BeGeAs2 (R3m, No. 160), silicon substitutional on germanium (Si_Ge), substituted fraction x = 1/7 by PBEsol -> average DOS within approximately ±0.4 eV of the Fermi level 0.080 states/eV per atom
ZnHgSeTe (11-20) surface (R3m, No. 160), thickness t = 6.6 Å by PBE -> calculated direct band gap 1.111 eV
In2AlP2As (010) surface (Cm, No. 8), thickness t = 10.3 Å by PBE+D3 -> electron affinity (EA) 4.01 eV
NaLi3InVO6 (P1, No. 1) by PET-OMAD-S+D3(BJ) (machine-learned potential) -> shear modulus (VRH average) 26.22 GPa, Young's modulus (Voigt–Reuss–Hill average) 68.99 GPa, maximum zone-centre phonon frequency ω_max of the modelled cell 873.9 cm^-1, ΔH_mix relative to Li4InVO6 (Cm) and Na4InVO6 (Cm) -14.23 meV per atom, Poisson's ratio (Voigt–Reuss–Hill average) 0.316, polycrystalline longitudinal sound velocity 5.189 km s⁻¹
CaBe2Ge2 (P4/nmm, No. 129), neutral calcium self-interstitial (Ca_i), 30-atom cell, chemical potentials of the pure elements by LDA (remark: doubtful: it includes the strain energy of another functional's geometry) -> formation energy 3.01 eV
InGaP2 (Pmn21), (100) surface, 10.0 Å film by HSE06@PBE -> electron affinity (EA) 3.98 eV
TiMo2CrB4 (Amm2, No. 38), neutral molybdenum monovacancy (V_Mo), cell size N_atoms = 24 by r2SCAN -> average DOS within approximately ±0.4 eV of the Fermi level 0.435 states/eV per atom
Li2ScInO4 (100) surface (I-4m2, No. 119), thickness t = 4.2 Å by HSE06 -> electron affinity (EA) 2.32 eV
orthorhombic perovskite BaZrS3, chlorine substitutional on sulfur (Cl_S) (4-fold site), x_Cl = 4.17% by PBE -> calculated widest band gap in the vicinity of the Fermi level 1.012 eV, calculated HOMO-LUMO gap 0.000 eV; vs experiment: undoped BaZrS3 (perovskite, Pnma): band gap = 1.73 eV (direct, UV-Vis and photoluminescence)
MgHg2Te3 (100) surface (I-4m2, No. 119), thickness t = 4.6 Å by PBEsol -> surface energy per unit area 0.20 J/m²
IrNi2Cu (Pmmm, No. 47) by PBE -> average DOS within approximately ±0.2 eV of the Fermi level 1.378 states/eV per atom, average vF 2.104 10⁵ m/s, spin polarization near EF -10.80 %, largest local spin magnetic moment μ_spin 0.312 Bohr magnetons, shear modulus (VRH average) 87.56 GPa, Young's modulus (Voigt–Reuss–Hill average) 230.5 GPa
marcasite CrSb2 (001) surface, thickness t = 4.7 Å by PBEsol (remark: not the ground state) -> vacuum work function 4.11 eV
Ge2SiC (Cm, No. 8), neutral carbon monovacancy (V_C) (site 1 of 2), cell size N_atoms = 32 by optB86b-vdW -> average DOS within approximately ±0.4 eV of the Fermi level 0.189 states/eV per atom
BiSbSeTe2 (R3m, No. 160), two-dimensional structure, 1L by PBE+D3 (remark: doubtful) -> E_vac − E_VBM 5.13 eV
Al2GaP3 (P3m1, No. 156), lead substitutional on aluminum (Pb_Al) (site 2 of 2), substituted fraction x = 1/8 by revPBE+D3 (remark: doubtful: it includes the strain energy of another functional's geometry) -> energy of substitution 2.55 eV
rutile SnO2 (110) surface, thickness t = 13.5 Å by HSE06@PBE -> E_vac − E_VBM 8.87 eV; vs experiment: SnO2 (P42/mnm): ionisation energy = 8.6 eV
YLuSi2O7 (C2, No. 5) by PBEsol -> average electron effective mass 0.48 m0
MgZnGe2Sb4 (I-4), neutral Sb-on-Zn antisite, 32-atom cell, from the pure elements by PBE (remark: doubtful: it includes the strain energy of another functional's geometry) -> formation energy 1.67 eV
Ga2BP3 (Pm) by PW91 -> hole effective mass mh* harmonically averaged over directions 0.239 m0
orthorhombic PtSi (001) surface (Pnma, No. 62), thickness t = 12.0 Å by r2SCAN -> vacuum work function 4.81 eV; vs experiment: PtSi (Pnma): work function = 5.4 eV (300 K)
hexagonal MoP (11-20) surface, thickness t = 4.8 Å by PBEsol -> surface energy per unit area 2.56 J/m²
MgZnSi2N4 (Pc, No. 7) by PBE -> average distance from Zn to its 4 nearest neighbors 2.078 Å, average distance from Mg to its 4 nearest neighbors 2.095 Å
CaAlAs (P3m1) by PBEsol -> average volume per atom 23.9 Å³/atom
Si3CGe2 (I-4m2), neutral C vacancy, 30-atom cell by GFN1-xTB (tight binding) -> average DOS within approximately ±0.4 eV of the Fermi level 0.256 states/eV per atom